Calculated properties

With HSE06 hybrid DFT, we obtain for tetragonal Cs4KCuO2Se (P4/mmm) a theoretical maximum bandgap in the neighbourhood of the Fermi energy of 2.071 eV and a theoretical E_LUMO − E_HOMO of 2.071 eV.